Computed values

formula; space group; case; theory; remark; result
GeLaRu2Si; I4mm; on the lattice of LaCo2GeSi; r²SCAN+rVV10; -; mean density of states in a window of roughly ±0.2 eV centred on EF 0.538 states/eV per atom
PRhTi; P-62m; -; WC; -; mean density of states in a window of roughly ±0.2 eV centred on EF 0.572 states/eV per atom
AuCuK2Se2; C2/m; -; SevenNet-0 (machine-learned potential); -; B0 13 GPa
Ti3Rh2Pt; P4/mmm; on the lattice of Sc3Rh2Pt; r2SCAN; -; "mean nearest-neighbour distance 2.792 Å; average distance from the Ti site to its 8 nearest neighbors 2.803 Å"
AuBa2IrN; P4/mmm; -; optB88-vdW; -; volume per atom 25.1 Å³/atom
AgPd2Sc; P4/mmm; -; HSE06; -; "mean density of states in a window of roughly ±0.2 eV centred on EF 0.216 states/eV per atom; average Fermi velocity 3.871 10⁵ m/s"
Ag2Au4Y; I4/mmm; -; PBEsol; -; "mean density of states in a window of roughly ±0.2 eV centred on EF 0.551 states/eV per atom; VRH shear modulus G 29.58 GPa; Hill-averaged Young's modulus 82.46 GPa; elastic tensor component C11 165.1 GPa; elastic tensor component C12 117.9 GPa; elastic tensor component C13 97.15 GPa"
NbTi3Si2Ge2; Pm; -; rMS-RPBEl; doubtful: it includes the strain energy of another functional's geometry; ΔEf -0.62 eV atom⁻¹